We ran r2SCAN+rVV10+SOC on CsSn2F5 [I4/mmm] (using the CsPb2F5 cell parameters) and found that its theoretical direct gap E_g,dir is 3.225 eV.
We ran r2SCAN meta-GGA on Ca2CdNSb [P4/mmm] and found that its lowest ω_opt(Γ) (< 0 if imaginary) is 38.05 1/cm.
When TiAg2In [P2/m] is calculated with r2SCAN meta-GGA, the DOS within ~0.2 eV of E_F is 0.640 states/eV per atom, the mean Fermi speed is 3.527 10⁵ m/s, the orientationally averaged unscreened plasma frequency is 4.103 eV and the direction-averaged ρλ is 13.88 10⁻¹⁶ Ω m².
We ran HSE06 hybrid DFT on Ti8Fe3Ni [P422] (using the Zr8Fe3Ni cell parameters) and found that its theoretical energy band gap is 0.00 eV.